{"compound": "CH3N(a) → CH3(a) + N(a) on the Mo(321) facet", "method": "optB88-vdW//rev-vdW-DF2", "remark": "the same calculation in rev-vdW-DF2 missed its lab check", "activation barrier from the adsorbed reactant [eV]": 1.50}
{"compound": "reaction Ru(acac)3* → Ru(CH3C(O)CHC(CH2)O)(acac)2* + H* on Ru(0001) precovered with 5.0 O per nm²", "system": "1.59 nm² cell, acac: acetylacetonate", "method": "RPBE//rev-vdW-DF2", "remark": "the reactant is unbound in this method, so this means little", "activation barrier from the adsorbed reactant [eV]": 0.14}